α-cristobalite SiO2(101) slab with single (Q3) silanols at a coverage of 4.9 nm⁻², C atom (in C4H9Cl2HfO; bonded to 3 H and C; one of 3 alike) of the adsorbed product of the step O-HfCl3* + tBuOH → O-HfCl2(OtBu)* + HCl (earlier: HfCl4 binds at O-H and loses Cl as HCl), adsorbed at a surface density of 0.61 × 10¹⁴ per cm²
functional: HSE06 ΔSCF on r2SCAN+rVV10 geometries
remark: not checked against measurements; the product may have lower forms
core-level C 1s binding-energy shift (relative to C bonded to 3 H and C in gaseous tBuOH): -0.29 eV